Computed values

According to r2SCAN on r2SCAN+rVV10 geometries, an Al atom (in CH3Al; bonded to C, and to 2 O of the surface) of the adsorbed product of the step O-H* + O-AlMe2* → (O)2AlMe* + CH4 (earlier: AlMe3 monomer binds at O-H and loses Me as CH4) on a-SiO2 (4.1 OH/nm²) (coverage 0.69 × 10¹⁴ cm⁻²) (remark: one small patch, and a learned potential made the glass; the surface is metastable, as it has a lower form; the product may have lower forms) has a Bader charge on Al in the ground state of 2.37 e, a Bader charge on Al in the core-hole state, including the charge of the hole of 2.64 e and an increase in the adsorbate's Bader electron population with the core hole (an overestimate of the charge transfer) of 0.34.
According to GGA-PBEsol, a single Mo adatom on two layers of pseudomorphic Cu on Rh(111) (remark: the adatom is metastable, as it's lower once it enters or rearranges the surface; functionals disagree on its spin; the added element's arrangement is assumed) has a nearest-neighbour distance to Cu at the preferred adsorption site of 2.36 Å, a vertical distance above the outermost atom of the clean surface, at the minimum-energy site of 1.10 Å, a Bader charge at the preferred adsorption site of 0.43 e and a magnitude of the adatom's Hirshfeld magnetic moment (spin only) at the lowest-energy site of 2.33 Bohr magnetons.
At the transition-state theory with Eckart tunneling on PBE0-D3(BJ)//ωB97X-D3(BJ) level, the gas-phase oxidative addition RhCp + Si2H6 → Rh(SiH3)2Cp (remark: the same calculation in ωB97M-V missed its lab check on rates; in ωB97M-V at 300 °C it's limited by collisions, so only an upper bound; needs a change of spin, so may be far slower; overstated, as the saddle lies below the reactants; may be far slower at low pressure; a path in another spin may be far faster) shows a log10(k∞/cm³ molecule⁻¹ s⁻¹) at 100 °C on the triplet surface of -9.5, a log10(k∞/cm³ molecule⁻¹ s⁻¹) at 200 °C on the triplet surface of -9.4, a log10(k∞/cm³ molecule⁻¹ s⁻¹) at 300 °C on the triplet surface of -9.4 and a log10(k∞/cm³ molecule⁻¹ s⁻¹) at 400 °C on the triplet surface of -9.4.
According to RPBE at r2SCAN's lattice, the H interstitial in o-hafnium dioxide (Pca21, No. 29) (charge -1, C1 symmetry, local vibrational mode: the 2nd highest of 3) has a harmonic wavenumber for a supercell of 96 lattice sites with single-k-point sampling of 1334 cm^-1.
According to HSE06 (relaxed in HSE06), an H2O impurity (one molecule, intact or as two OH) in underdense amorphous InGaZnO4 (5.24 g/cm³) (at a site beside a void where it rests at charge 0 as two hydroxyls, with O bonded to Zn at 2.04 Å, In at 2.15 Å, In at 2.61 Å, and O bonded to Zn at 1.90 Å, Zn at 2.00 Å, Fermi level at the conduction band minimum, against water vapour) (remark: a learned potential made the glass; not checked against measurements, and a related check on crystals missed; without dispersion; one site in one model) has an E^f (q = 0) of -1.24 eV.
At the rev-vdW-DF2 level, the (100) surface of copper dialuminide (I4/mcm, No. 140) (outer planes as cut: Al2/Cu2/Al2/Al2 at depths of 0.0/1.0/1.9/3.0 Å, axes: 6.0 × 6.0 × 4.9 Å) (remark: not checked against measurements) shows a surface energy of 1.5 J/m2.
At the optB86b-vdW level, a bilayer of MoSSe (S-Mo-Se from the bottom) in AbA CbC stacking (sites lettered from the bottom, anions in capitals) (remark: not checked against measurements) shows a valence band maximum with respect to the top-surface vacuum level of -4.725 eV and a vacuum-aligned CBM (top-side vacuum reference) of -3.791 eV.
At the RPBE//rev-vdW-DF2 level, the reaction Mo(CO)* → Mo* + CO* on Si-terminated Mo3Si(110) (remark: this method puts whole depositions too far uphill) shows an energy of reaction with all species adsorbed separately of 0.18 eV.